Task: estimate the r2SCAN ΔSCF on r2SCAN+rVV10 geometries result for a surface Ti atom (bonded to 5 O, and to Cl of the adsorbate; 0.7 Å below the adsorbate-free surface's top heavy atom) beside intact adsorbed MoO2Cl2 on bare, unpassivated (101) surface of the anatase polymorph of TiO2 (surface coverage 0.86 nm⁻²) (remark: its lab check passed, but had no case like this; partly dissociated, with a bond stretched by over 18%; less sure for a transition metal in a compound).
Answer: core-level Ti 2p3/2 binding-energy shift (relative to the substrate's own line) 0.15 eV, initial-state part of the Ti 2p3/2 shift (relative to the substrate's own line) 0.19 eV and final-state (screening) part of the Ti 2p3/2 shift (relative to the substrate's own line) -0.04 eV

Task: estimate the optB88-vdW//r2SCAN+rVV10 result for the reaction O-H* + Ru(acac)3 → O-Ru(acac)2* + Hacac (Ru(acac)3 = tris(acetylacetonato)ruthenium) at a full inhibitor layer of acetic acid (bound by AcOH + OH* → C2H3O2* + H2O; 0.7 per nm²) on methylated amorphous SiO2 (a model of SiOCH), with 2.8 Si-CH3 and 1.4 OH per nm² (1.45 nm² cell) (remark: not checked against measurements; one patch of a glass that a learned potential made; the slab may have a lower form).
Answer: transition-state energy (relative to the separated reactants) 0.95 eV, reaction energy (from the separated reactants to the adsorbed products) -0.20 eV and reaction energy (from the separated reactants to the separated products) 1.30 eV

Task: estimate the transition-state theory on rev-vdW-DF2//r2SCAN+rVV10 result for the reaction [C5H7O2]* + Mo(CO)6 → [C5H7O2]Mo(CO)5* + CO at a full inhibitor layer of acetylacetone (enol) (bound by Hacac → C5H7O2* + ½ H2; 2.7 per nm²) on bare W(110) (1.48 nm² cell, gas at 10 Pa) (remark: not checked against measurements; with estimated vibrations).
Answer: log10 of the net rate per site in s⁻¹, ignoring competing reactions (150 °C) -23.4, log10 of the net rate per site in s⁻¹, ignoring competing reactions (250 °C) -19.4 and log10 of the net rate per site in s⁻¹, ignoring competing reactions (350 °C) -16.7

Task: estimate the HISS result for V_O near the SiO2/GaN(1-100) interface (2-coordinated site (all Si) in amorphous SiO2, 1.4 Å away from interface 2) (remark: one site in one model; shallow levels aren't counted).
Answer: stable charge with the Fermi level at the VBM of GaN 2 e and stable charge with the Fermi level at the CBM of GaN 0.00 e

Task: estimate the r2SCAN+rVV10//rev-vdW-DF2 result for the reaction Sc(Me-amd)(Cp)* → Sc(Cp)* + Me-amd* on Al/Sc-terminated Al3Sc(111) (Me-amd: N,N'-dimethylacetamidinate) (remark: the same calculation in rev-vdW-DF2 missed its lab check; no saddle, and the path may rise further).
Answer: energy of the proposed path's top above the adsorbed reactant 0.62 eV

Task: estimate the DFT-PBEsol result for cubic rocksalt (B1) AlN with 16.7% indium substitution on the cation sublattice (zero external stress, random alloy modelled by one Al40In8N48 SQS) (remark: not checked against measurements).
Answer: lattice constant a 4.171 Å

Q: What does DFT-r2SCAN give for Nb at the Mo(110)/TiN(001) coincidence interface (area per solute 0.84 nm², supercell with 12:10 surface cells, rotation angle 26.2°, in-plane strains in TiN of -1.9% and -4.1%) (remark: not checked against measurements; an idealized interface, with no sites tried inside the TiN; may not be fully relaxed; the fracture surfaces are metastable)?
A: The free-surface segregation energy from a substitutional site in bulk Mo (negative if bound) (solute on the TiN fracture surface) is 4.28 eV.

Task: estimate the r2SCAN+rVV10 result for monoclinic HfO2, space group P21/c, with Si substituted on 6.25% of the cation sublattice (epitaxial constraint: polar phase (001), biaxial strain +2%, orientation of lowest energy for this phase, 1 SQS, Hf30Si2O64).
Answer: volume per cation site 34.34 Å³ and mean in-plane stress (positive if tensile) 1.7 GPa

Q: What does r2SCAN+rVV10 give for tetrakis(dimethylamido)hafnium adsorbed on a full inhibitor layer of butylphosphonic acid (bound by BuPO3H2 → PC4H10O3* + ½ H2; 5.4 per nm²) on bare Cu(111) surface (1.48 nm² of surface per supercell)?
A: The shortest distance from the molecule's N to an inhibitor's H is 2.57 Å, the height of the precursor's Hf above the undisturbed layer's top heavy atom is 4.0 Å and the net Bader charge of the adsorbed molecule is 0.01 e.

Q: What does one-shot HSE06 on r2SCAN+rVV10 orbitals and geometries give for an M-phase (P21/c) HfO2 (001) film with 2 layers of metal ions and vacuum on both sides (2 O per face in a 26 Å² surface unit cell, each replaced with 2 F) (remark: not checked against measurements; the k-mesh can miss a band edge)?
A: The ionisation energy (mean of both faces) is 10.50 eV, the electron affinity (mean of both faces) is 3.43 eV and the theoretical band gap (counting any surface states) is 7.07 eV.

Task: estimate the a mean-field microkinetic model on optB88-vdW//rev-vdW-DF2 (worse than guessing on published processes) result for NiSi thermal ALD with alternating Ni(CH2CHCH2)2 and SiH4 pulses, Ni(CH2CHCH2)2 first, on NiSi(111) with mixed Ni–Si termination (doses: 10 Pa for 2 s then 100 Pa for 10 s, with 5 s purges) (remark: this model missed its lab check; growth from the precursor alone may be false; the model has no sink for the precursor's carbon, so any that stays limits growth; no growth of NiSi, with solid C favoured; that may be false, as this functional puts deposition too far uphill; not yet steady).
Answer: net Ni growth per cycle (200 °C) 0.025 atoms/nm² and net Si growth per cycle (200 °C) 0.025 atoms/nm²

Q: What does HSE06 ΔSCF on r2SCAN geometries give for an O atom (neighbours Ga at 1.89 Å (which has 5 O), In at 2.16 Å (5 O), In at 2.22 Å (6 O), In at 2.25 Å (5 O); 3.89 Å from the defect) at an O vacancy (charge +2; the missing O was bonded to 1 In and 2 Ga; nearest metals Ga at 2.1 Å, In at 2.3 Å, Ga at 2.8 Å, In at 3.4 Å and Ga at 3.4 Å) in amorphous In-Ga oxide (In:Ga = 3:1) (remark: not checked against measurements; a learned potential made the glass; includes a lasting rearrangement of the glass; without the cell's charged background, about 0.2 eV higher per unit of positive charge)?
A: The core-level O 1s binding-energy shift (relative to its element's mean in the defect-free film) is 0.23 eV.

Q: What does rev-vdW-DF2 give for the reaction Al(CH3)Cl* → Al(CH3)* + Cl* on Al-terminated Al3Ti(110)?
A: The Al-Cl distance in the transition state (breaking bond) is 3.30 Å, the magnitude of the transition state's imaginary frequency (rigid slab) is 55 cm-1, the net Bader charge on the adsorbate in the transition state is -0.83 e and the zero-point correction to the forward barrier is -0.01 eV.

Q: What does PBEsol on r2SCAN+rVV10 geometries give for WZ GaN(0001) between (0001)-oriented hafnium plates with no voltage across them (8 cation planes thick, hcp Hf strained to fit the film, single domain) (remark: the same calculation in r2SCAN+rVV10 missed its lab check; an interface reacted; a band edge may be pinned at the Fermi level; includes any change in the interface's bonding)?
A: The change in the electron barrier on polarization switching (pointing away from the electrode minus toward it) is -1.14 eV.

Task: estimate the ωB97M-V//ωB97X-D3(BJ) result for the gas-phase dissociative ionization e⁻ + WS2 → WS + S⁺ + 2 e⁻ (remark: not checked against measurements; a ground state's spin is unsure).
Answer: thermochemical threshold energy at 0 K 15.38 eV

Task: estimate the scalar-relativistic ωB97M-V result for an isolated Ne⁰–Br⁰ atom pair (lowest electronic state found, relative to the separated-atom limit) (remark: not checked against measurements).
Answer: interaction energy (2.8 Å apart) 0.030 eV